Calculated properties

HSE06 with spin–orbit coupling gives electrons in YSiF7 (P21) (remark: The electrons are so heavy that they may hop rather than move in bands, which the calculation assumes) a Seebeck coefficient at 900 K (doping 1e+18 per cm³) of -800 μV/K, a Seebeck coefficient at 900 K (doping 1e+19 per cm³) of -602 μV/K, a Seebeck coefficient at 900 K (doping 1e+20 per cm³) of -403 μV/K and a Seebeck coefficient at 900 K (doping 1e+21 per cm³) of -203 μV/K.